4H-silicon carbide, Ni_Si, substitution at the 2b Wyckoff site, 4-fold coordinated by carbon, mean distance 1.89 Å, chemical potentials set to those of the pure elements | r²SCAN with HSE06 band edges (remark: not checked against measurements) | formation energy with the Fermi level at midgap: 4.07 eV | defect charge state q (EF at midgap): -1 e
wurtzite InN (space group P63mc), Y on In's site, with the pure elements as reservoirs | HSE06 (remark: an unsure finite-size correction; a hybrid suits this metal reservoir poorly; not checked against measurements) | formation energy with the Fermi level at midgap: -3.26 eV | defect charge state q (EF at midgap): 0.00 e | defect formation energy at the valence band maximum (q = 0): -3.26 eV
t-zirconia, Sb_Zr, Δμi = 0 for all elements, relative to the elemental phases | rev-vdW-DF2 with HSE06 band edges (remark: not checked against measurements) | formation energy with the Fermi level at midgap: 6.98 eV | defect charge state q (EF at midgap): 1 e
h-boron nitride (space group P6_3/mmc), Co_i, Δμi = 0 for all elements, relative to the elemental phases | r²SCAN+rVV10 with HSE06 band edges (remark: a lower state may be missing; not checked against measurements) | formation energy with the Fermi level at midgap: 2.88 eV | defect charge state q (EF at midgap): 1 e
MgAl2O4 spinel (space group Fd-3m), Ga on Al's site, with the pure elements as reservoirs | r²SCAN with HSE06 band edges (remark: not checked against measurements) | formation energy with the Fermi level at midgap: 3.16 eV | defect charge state q (EF at midgap): 0.00 e
boron carbide (B4C) (space group Cm), F_C, Wyckoff 2a site with 4 B neighbours, mean distance 1.56 Å, chemical potentials set to the elemental phases | HSE06 (remark: not checked against measurements) | formation energy with the Fermi level at midgap: 1.34 eV | defect charge state q (EF at midgap): -1 e | defect formation energy at the valence band maximum (q = +1): -0.24 eV | defect formation energy at the valence band maximum (q = -1): 3.24 eV
HZO (HfZrO4) (space group Cmmm), Mg_Hf, Δμi = 0 for all elements, relative to the elemental phases | rev-vdW-DF2 with HSE06 band edges (remark: not checked against measurements) | formation energy with the Fermi level at midgap: 3.65 eV | defect charge state q (EF at midgap): -2 e
cubic Y2O3 (space group Ia-3), H on O's site, with the pure elements as reservoirs | r²SCAN with HSE06 band edges (remark: not checked against measurements) | formation energy with the Fermi level at midgap: 4.12 eV | defect charge state q (EF at midgap): 1 e